Simulation summary

With r²SCAN, we obtain for Zr2Pt9Au (space group P4/mmm) a plasma energy ħω_p of 4.24 eV, an RMS Fermi velocity of 4.19 ×10⁵ m/s, a ρ0λ product of 12.8 ×10⁻¹⁶ Ω m², a lowest free-carrier plasma energy of 3.32 eV, a Drude plasma energy (maximum over directions) of 4.63 eV and a ρλ along the most favorable axis of 11.1 ×10⁻¹⁶ Ω m². Calculations on Ba4S (space group #221) with r²SCAN+rVV10 yield a plasma energy ħω_p of 2.04 eV, an RMS Fermi velocity of 2.80 ×10⁵ m/s and a ρ0λ product of 34.0 ×10⁻¹⁶ Ω m².